Simulation summary

| crystal | system | theory | remark | result |
|---|---|---|---|---|
| near-interfacial V_O in an amorphous Al2O3/InGa3Zn2O8 bilayer, both layers amorphous | a-Al2O3 side, 4.0 Å from interface 2, site with 3 Al nearest neighbors, Fermi level at the valence band maximum of a-InGa3Zn2O8, O2 molecule reference | HSE | one site in one model; the defect moves or rebonds away from this site; a lower structure may be missing; not checked against measurements | formation energy (q = +2) -2.60 eV |
| fluorine adatom layer on the RhAl(110) surface exposing both aluminum and rhodium | surface cell area 1.01 nm² | optB88-vdW//rev-vdW-DF2 | not checked against measurements; the surface itself rearranges; may be far too high, as forms that rebuild the surface were set aside | E_f per adsorbate at 11.9 nm⁻² (average, referenced to F2(g)) -3.66 eV |
| interstitial H2O (molecular or as 2 OH) in a-In-Ga-Zn-O with In:Ga:Zn = 1:4:1 | at a site beside a void where it rests at charge 0 as two hydroxyls, with O bonded to Ga at 2.01 Å, In at 2.11 Å, and O bonded to Ga at 1.93 Å, In at 2.33 Å, Fermi level at the conduction band minimum, against water vapour | HSE | a learned potential made the glass; not checked against measurements, and a related check on crystals missed; without dispersion; one site in one model | defect formation energy, q = 0 -0.51 eV |
| elementary step CH3NH2* + * → CH2NH2* + H* on Mo(321) | - | optB88-vdW//rev-vdW-DF2 | the same calculation in rev-vdW-DF2 missed its lab check | activation energy (Ea) relative to the adsorbed reactant state 0.73 eV; transition-state level on the energy profile, with the gas-phase reactant as zero -0.66 eV |